DFT results

DFT-PBE predicts that cesium manganese chloride (CsMnCl$_3$) (space group R$\bar{3}$m) has a net magnetization of 0.00 Bohr magnetons per atom.
DFT-PBE gives Cs$_2$KNbSn$_5$ intermetallic (space group Cmcm) a net magnetization of 0.00 Bohr magnetons per atom.
DFT (r2SCAN) gives cesium chromium trichloride (CsCrCl$_3$) (space group C2/c) a net magnetization of 0.00 Bohr magnetons per atom.
DFT (r2SCAN) gives Cs10Cu9Br6Cl14 (space group Imm2) (remark: the magnetic order is undecided) a net magnetization of 0.03 Bohr magnetons per atom.
DFT (r2SCAN) gives the barium terbium silver sulfide BaTbAgS$_3$ (space group C2/m) (remark: 4f moments left out) a net magnetization of 0.00 Bohr magnetons per atom.
HSE06+D3 gives Pd$_2$TeS$_6$ (space group P$\bar{1}$) a net magnetization of 0.00 Bohr magnetons per atom.
DFT (r2SCAN) gives the potassium europium tantalum oxide KEu$_2$Ta$_3$O$_{10}$ (space group P4/mmm) (remark: the magnetic order is undecided) a net magnetization of 0.86 Bohr magnetons per atom.
DFT (r2SCAN) gives Mn$_5$O$_6$(P$_2$O$_7$) (space group P$\bar{1}$) a net magnetization of 0.00 Bohr magnetons per atom.
DFT (r2SCAN) predicts that the cesium dysprosium cadmium selenide CsDyCdSe$_3$ (space group Cmcm) (remark: 4f moments left out) has a net magnetization of 0.00 Bohr magnetons per atom.
DFT (r2SCAN) gives germanium dioxide (GeO$_2$) (space group Cmc2$_1$) a net magnetization of 0.00 Bohr magnetons per atom.
DFT (r2SCAN) gives the tungsten nickel boride W$_2$NiB$_3$ (space group Cmcm) a net magnetization of 0.00 Bohr magnetons per atom.
HSEsol predicts that the barium tantalum sulfide Ba$_5$Ta$_4$S$_{15}$ (space group R$\bar{3}$m) has a net magnetization of 0.00 Bohr magnetons per atom.
DFT-PBE predicts that Ag2BaSnSe4 (space group I222) has a net magnetization of 0.00 Bohr magnetons per atom.
r²SCAN+U gives K2VF5 (space group P4/mmm) a net magnetization of 0.00 Bohr magnetons per atom.
DFT (r2SCAN) predicts that niobium oxide dichloride (NbOCl$_2$) (space group P2/c) has a net magnetization of 0.00 Bohr magnetons per atom.
DFT (r2SCAN) gives ZnB₂O₄ (zinc metaborate) (space group I4̄2d) a net magnetization of 0.00 Bohr magnetons per atom.
DFT (r2SCAN) gives Pd2AuSn6 (space group Immm) a net magnetization of 0.00 Bohr magnetons per atom.
DFT (r2SCAN) gives dihydroxyaluminum sodium carbonate (NaAl(CO$_3$)(OH)$_2$) (space group Imma) a net magnetization of 0.00 Bohr magnetons per atom.
DFT (r2SCAN) gives the calcium manganese technetium oxide Ca$_2$MnTcO$_6$ (space group P2$_1$/c) a net magnetization of 0.00 Bohr magnetons per atom.
DFT (r2SCAN) predicts that titanium(IV) nitride (Ti$_3$N$_4$) (space group I4/mmm) has a net magnetization of 0.00 Bohr magnetons per atom.
DFT-PBEsol gives Co8VS8 (space group Fm-3m) a net magnetization of 0.00 Bohr magnetons per atom.
DFT (r2SCAN) predicts that Li2Cu(CN)3 (space group Cm) has a net magnetization of 0.00 Bohr magnetons per atom.
r²SCAN+rVV10 gives Ba$_2$Pd$_4$GaSn intermetallic (space group Pmm2) a net magnetization of 0.00 Bohr magnetons per atom.
DFT (r2SCAN) predicts that Hf5Ga3 (space group P63/mcm) has a net magnetization of 0.10 Bohr magnetons per atom.